Computed values

| Formula | Symmetry | Case | Functional | Remark | a_iso(¹⁴N) [MHz] | ¹⁴N anisotropic hyperfine constant b (A∥ = a + 2b) [MHz] |
|---|---|---|---|---|---|---|
| h-boron nitride | P6₃/mmc, No. 194 | Al-on-B substitution neighboring the N vacancy, at the measured lattice, charge 0, spin 1/2, about C2 symmetry, nucleus: N with 3 B at 1.44 to 1.45 Å, 3.78 Å from the atom with the most spin, mean of 2 alike | r2SCAN on HSE06 geometries | in a test radical the isotropic part was over 25% off the all-electron value | 1.15 | 0.20 |